Simulation summary

compound & space group & system & functional & remark & result \\
\hline
NaY2AgSe4 & P2/m & neutral V_Na, pure-element reservoirs, 32-atom supercell & HSE06 & doubtful: it includes the strain energy of another functional's geometry & defect formation enthalpy ΔH_f 3.36 eV \\
Nb3W3Mo & Cm & neutral W vacancy (site 1 of 3), 28-atom cell, from the pure elements & PBEsol & - & defect formation enthalpy ΔH_f 3.92 eV \\
TiNi2Si2 & I4/mmm & neutral V_Ni, periodic cell with 25 atoms & r2SCAN+rVV10 & - & N(E) within ~0.4 eV of E_F 0.600 states/eV per atom \\
Y2PdCuAl4 & Amm2 & Ni substituting for Cu, 1 in 4 & HSE06 & - & N(E) within ~0.4 eV of E_F 0.264 states/eV per atom \\
La2CuSi2 & C2/m & - & PET-OMAD-S (machine-learned potential) & - & Voigt–Reuss–Hill shear modulus 52.51 GPa; Hill Young's modulus E_H 127.5 GPa; Hill-averaged Poisson ratio 0.214; polycrystalline longitudinal sound velocity 4.866 km/s; aggregate shear-wave velocity V_S 2.934 km/s; elastic Debye temperature θ_D 346.6 K \\
SrCaZn2As3 & P-1 & neutral Ca_Sr, pure-element reservoirs, 28-atom supercell & GAM & doubtful: it includes the strain energy of another functional's geometry & defect formation enthalpy ΔH_f 0.05 eV \\
MgV4AlC2 & P-6m2 & neutral Vac_Al, periodic cell with 32 atoms & r2SCAN & - & N(E) within ~0.4 eV of E_F 0.659 states/eV per atom \\
ordered In0.875Al0.125P0.5As0.5 & Pm & neutral Al_P (site 3 of 4), pure-element reservoirs, 32-atom supercell & PBEsol & doubtful & defect formation enthalpy ΔH_f 2.14 eV \\
Ga5Al2As6Sb & Cm & neutral Sb_As (site 6 of 6), pure-element reservoirs, 42-atom supercell & r2SCAN & - & defect formation enthalpy ΔH_f 0.60 eV \\
CaBi2RuO6 & R3 & - & TASK & - & N(E) within ~0.4 eV of E_F 0.285 states/eV per atom; DOS spin polarization near E_F -99.78 %; largest local magnetic moment (spin contribution) 1.509 μ_B \\
SbSe2 & R-3m & sheet, 2 layers & LDA & doubtful: the result may have an error that comes from the set-up or the analysis & work function Φ 5.45 eV \\
In2AsSb & I-42d & - & GAM & - & Voigt–Reuss–Hill shear modulus 21.60 GPa; Hill Young's modulus E_H 53.58 GPa; c11 54.52 GPa; c12 24.37 GPa; c13 24.47 GPa; c33 53.89 GPa \\
Ga6Al2NP7 & R3m & S_P (site 3 of 7), on 1 of 21 sublattice sites & r2SCAN+D4 & - & ΔE_sub 0.14 eV \\
TiNb3Mo4 & Pmmm & - & PET-OMat-S (machine-learned potential) & - & Voigt–Reuss–Hill shear modulus 35.85 GPa; Hill Young's modulus E_H 101.4 GPa; Hill-averaged Poisson ratio 0.414 \\
NpOS & P4/nmm & neutral V_Np, periodic cell with 24 atoms & HSE12 & - & net μ_spin per cell 17 μ_B; largest local magnetic moment (spin contribution) 2.548 μ_B \\
YHOSe & P21/m & (010) surface, 11.8 Å film & HISS & - & electron affinity 1.92 eV \\
Mo3Zn & Pm-3n & Cd_Zn, on 1 of 8 sublattice sites & PBEsol & - & ΔE_sub 1.26 eV \\
MgNi2Cu3 & C2/m & Co_Cu, on 1 of 18 sublattice sites & r2SCAN & doubtful: it includes the strain energy of another functional's geometry & ΔE_sub 0.50 eV \\
BaMnWO6 & P312 & neutral V_O, periodic cell with 27 atoms & r2SCAN+rVV10 & - & net μ_spin per cell 11 μ_B; largest local magnetic moment (spin contribution) 3.343 μ_B \\
Mg3SiO & Imma & - & revTPSS & doubtful: it includes the strain energy of another functional's geometry & ΔE_f -1.07 eV/atom \\
Sc6Al2O & Fm-3m & - & optPBE-vdW & - & N(E) within ~0.2 eV of E_F 1.025 states/eV per atom \\
AgAuNi6In2 & Cm & - & PBEsol & - & volume per atom 13.6 Å³ per atom \\
CdSn5S6 & C2/m & - & r2SCAN & - & volume per atom 24.2 Å³ per atom \\
Pt7Ag2 & P-31m & - & PBEsol & - & N(E) within ~0.2 eV of E_F 1.173 states/eV per atom; Voigt–Reuss–Hill shear modulus 74.39 GPa; Hill Young's modulus E_H 202.7 GPa; c11 384.8 GPa; c12 188.6 GPa; c13 174.3 GPa \\